DFT results

* Y2NiN2 in I4/mmm: r2SCAN+rVV10 ΔHf -1.54 eV/atom